DFT results

compound  functional  remark  thermochemical onset at 0 K [eV]
the gas-phase dissociative electron attachment e⁻ + InH3(NH3) → InH2(NH3) + H⁻  B2GP-PLYP-D3(BJ)//ωB97X-D3(BJ)  not checked against measurements  2.58